formula  space group  method  remark  density of states within about 0.2 eV of the Fermi level [states/eV per atom]
AlAuF6  R-3, No. 148  r2SCAN  doubtful: a missing or small moment may come from starting with too little spin, or none  1.281